Ra2GdNpO6 (Fm-3m) / r²SCAN+U / site moments (Gd) 6.83 μB / site moments (Np) 1.85 μB / site moments (O) -0.04 μB
Ca3Mg2Al7 (R-3m) / r²SCAN / unscreened plasma energy of free electrons 4.82 eV / least unscreened plasma energy over polarisations 4.17 eV / lowest plasmon 12.88 eV / plasmonic quality −ε1/ε2 at 633 nm 0.25 / sunlight absorbed by an opaque piece 32 % / daylight through a 10 nm film 18 %
LaYZn2Ga2 (P3m1) / r²SCAN / field gradient Vzz (La) -2.73 ×10²¹ V/m² / field gradient's asymmetry (La) 0.00 / quadrupole coupling size (La) 13.6 MHz / highest NQR line (La) 2.92 MHz / field gradient Vzz (Y) -1.98 ×10²¹ V/m² / field gradient's asymmetry (Y) 0.00
Na2TiPoO6 (R3) / r²SCAN / mean Bader charge (Na) 0.89 e / mean Bader charge (Ti) 2.33 e / mean Bader charge (Po) 2.96 e / mean Bader charge (O) -1.18 e
NbVPt2 (P4/mmm) / r²SCAN / nearest neighbours (Nb–V) 2.74 Å / nearest neighbours (Pt–Pt) 2.74 Å
AcCrTeO6 (P312) / r²SCAN+U / calculated least direct gap 2.90 eV / calculated band gap with spin-orbit coupling 2.84 eV
OsSbAs (Pmn21) / HSE06 / calculated band gap 1.08 eV
strontium niobium oxynitride (P4_2/mcm) / r²SCAN shifted to the HSE06 gap / refractive index at long wavelengths 2.76 / electronic permittivity 7.63 / refractive index at 589 nm 3.27 / birefringence at long wavelengths 0.409 / birefringence at 589 nm 1.300 / onset of direct absorption at 1 per μm 1.44 eV
BaSrHfNbO6 (F-43m) / HSE06 / calculated least direct gap 0.99 eV
C28H28CoN2O12 (P-1) / r²SCAN+rVV10 shifted to the HSE06 gap / refractive index at 589 nm (at 21° from a) 1.57 / refractive index at 589 nm (at 44° from b) 1.86 / refractive index at 589 nm (at 46° from c) 1.97
BaNbF7 (Pa-3) / r²SCAN / mean Bader charge (Ba) 1.79 e / mean Bader charge (Nb) 3.15 e / mean Bader charge (F) -0.71 e
CaGa2Sb2 (P63/mmc) / r²SCAN+rVV10 / energy of formation -0.54 eV/atom